Computed values

- Y3Pt2Au in P4/mmm: r²SCAN ΔE_f -1.16 eV per atom
- Pt3Cu2Au in P-3m1: r²SCAN elastic stiffness C11 348 GPa, elastic stiffness C12 161 GPa, elastic stiffness C13 153 GPa, elastic stiffness C33 295 GPa, elastic stiffness C44 36.4 GPa, elastic stiffness C14 13.2 GPa
- ScCu4ZnGa2 in R-3m: r²SCAN electronic DOS at the Fermi energy 0.43 per eV per atom
- Pt5GeSb in P4/mmm: r²SCAN ΔE_f -0.23 eV per atom
- Sc3NiCu2Zn3 in P-62m: r²SCAN B_0 103 GPa
- TlHPO3 in P21/c: r2SCAN + spin-orbit coupling r2SCAN band gap with spin-orbit coupling 3.55 eV
- RbScSe2 in P63/mmc: r2SCAN+rVV10 m_e* 0.72 m₀
- MnAm6Ge2S14 in P3: r²SCAN saturation magnetization 0.93 T, electron spin polarisation at ε_F 100 %